Computed values

orthorhombic ordered Zr0.25Ti1.75N (No. 38), neutral N monovacancy (VN) (site 2 of 3), 24-atom host supercell
functional: DFT (PBE)
average outward displacement of the defect's nearest neighbors: 0.033 Å
largest displacement magnitude among host-lattice atoms: 0.099 Å

SnSi3Ge4 (R3m), neutral Ge vacancy (site 1 of 4), 32-atom cell
functional: DFT (PBEsol)
average outward displacement of the defect's nearest neighbors: -0.594 Å
largest displacement magnitude among host-lattice atoms: 1.918 Å

monoclinic ordered SnS1.75Se0.25 (No. 6), neutral S monovacancy (VS) (site 4 of 7), 24-atom host supercell
functional: PBE+D3(BJ)
average outward displacement of the defect's nearest neighbors: 0.013 Å
largest displacement magnitude among host-lattice atoms: 0.687 Å

cubic VMn (No. 221), neutral vanadium-on-Mn antisite, 32-atom host supercell
functional: DFT-LDA
average outward displacement of the defect's nearest neighbors: 0.017 Å
largest displacement magnitude among host-lattice atoms: 0.017 Å

monoclinic ordered Si0.5Ge0.5 (No. 8), neutral Si monovacancy (VSi) (site 5 of 5), 30-atom host supercell
functional: DFT (PBEsol)
average outward displacement of the defect's nearest neighbors: -0.341 Å
largest displacement magnitude among host-lattice atoms: 0.362 Å

tetragonal ordered W0.5Mo0.5Ge0.5Si1.5 (No. 99), neutral Si-on-W antisite (SiW), 24-atom host supercell
functional: DFT-LDA
average outward displacement of the defect's nearest neighbors: 0.024 Å
largest displacement magnitude among host-lattice atoms: 0.053 Å

Sn3Si2 (Cm), neutral Sn vacancy (site 1 of 6), 30-atom cell
functional: r2SCAN meta-GGA
average outward displacement of the defect's nearest neighbors: -0.693 Å
largest displacement magnitude among host-lattice atoms: 2.720 Å

hexagonal WSiC2 (No. 186), neutral Si-on-C antisite (SiC) (3-fold site), 32-atom host supercell
functional: DFT (PBE)
average outward displacement of the defect's nearest neighbors: 0.217 Å
largest displacement magnitude among host-lattice atoms: 0.454 Å

CdZn2STe2 (Cm), neutral Te vacancy (next to 1 Cd and 3 Zn), 36-atom cell
functional: r2SCAN meta-GGA
average outward displacement of the defect's nearest neighbors: -0.158 Å
largest displacement magnitude among host-lattice atoms: 1.429 Å

Li2Mg2BiAs (Pmm2), neutral Mg vacancy (11-fold site), 36-atom cell
functional: DFT (PBEsol)
average outward displacement of the defect's nearest neighbors: -0.020 Å
largest displacement magnitude among host-lattice atoms: 0.161 Å

tetragonal bismuth oxyselenide (No. 139), neutral Se-on-Bi antisite (SeBi), 25-atom host supercell
functional: DFT (PBE)
average outward displacement of the defect's nearest neighbors: 0.004 Å
largest displacement magnitude among host-lattice atoms: 0.350 Å

rhombohedral MnHfO3 (No. 161), neutral Mn monovacancy (VMn), 40-atom host supercell
functional: DFT-LDA
average outward displacement of the defect's nearest neighbors: 0.171 Å
largest displacement magnitude among host-lattice atoms: 0.247 Å

triclinic Bi3Sb3SeTe8 (No. 1), neutral Sb-on-Bi antisite (SbBi) (site 2 of 3), 30-atom host supercell
functional: PBE+D3(BJ)
average outward displacement of the defect's nearest neighbors: -0.053 Å
largest displacement magnitude among host-lattice atoms: 0.074 Å

Al3Ta3N8 (Pm), neutral N vacancy (site 8 of 8), 42-atom cell
functional: DFT (PBEsol)
average outward displacement of the defect's nearest neighbors: 0.023 Å
largest displacement magnitude among host-lattice atoms: 0.254 Å

Co2NiSi6 (C2/m), neutral Co vacancy, 36-atom cell
functional: r2SCAN meta-GGA
average outward displacement of the defect's nearest neighbors: -0.043 Å
largest displacement magnitude among host-lattice atoms: 0.088 Å

trigonal Cs5RbCl6 (No. 164), neutral Cl monovacancy (VCl) (site 1 of 3), 36-atom host supercell
functional: DFT (PBEsol)
average outward displacement of the defect's nearest neighbors: 0.048 Å
largest displacement magnitude among host-lattice atoms: 0.049 Å

tetragonal Zr4CuHg (No. 123), neutral Cu-on-Hg antisite (CuHg), 24-atom host supercell
functional: DFT (PBE)
average outward displacement of the defect's nearest neighbors: -0.045 Å
largest displacement magnitude among host-lattice atoms: 0.070 Å

trigonal NbReSi (No. 157), neutral Re-on-Si antisite (ReSi) (6-fold site), 27-atom host supercell
functional: DFT (PBE)
average outward displacement of the defect's nearest neighbors: 0.131 Å
largest displacement magnitude among host-lattice atoms: 0.216 Å

tetragonal iridium oxide (No. 136), neutral O monovacancy (VO), 24-atom host supercell
functional: DFT (PBEsol)
average outward displacement of the defect's nearest neighbors: -0.133 Å
largest displacement magnitude among host-lattice atoms: 0.209 Å

rhombohedral Cd7S5Se2 (No. 160), neutral Cd monovacancy (VCd) (site 4 of 7), 42-atom host supercell
functional: DFT (PBE)
average outward displacement of the defect's nearest neighbors: -0.014 Å
largest displacement magnitude among host-lattice atoms: 0.111 Å

orthorhombic GaAl2B2As5 (No. 44), neutral As-on-Al antisite (AsAl) (site 2 of 2), 50-atom host supercell
functional: DFT (PBEsol)
average outward displacement of the defect's nearest neighbors: 0.121 Å
largest displacement magnitude among host-lattice atoms: 0.140 Å

In5AlP6 (P1), neutral In vacancy (site 2 of 5), 24-atom cell
functional: DFT (PBEsol)
average outward displacement of the defect's nearest neighbors: -0.194 Å
largest displacement magnitude among host-lattice atoms: 0.311 Å

rhombohedral ordered Ge1.5Si1.5N4 (No. 146), neutral N monovacancy (VN) (next to 2 Ge and 1 Si), 28-atom host supercell
functional: DFT-LDA
average outward displacement of the defect's nearest neighbors: -0.108 Å
largest displacement magnitude among host-lattice atoms: 0.297 Å

GaY3N4 (P3m1), neutral N vacancy (site 3 of 4), 32-atom cell
functional: DFT (PBE)
average outward displacement of the defect's nearest neighbors: 0.067 Å
largest displacement magnitude among host-lattice atoms: 0.121 Å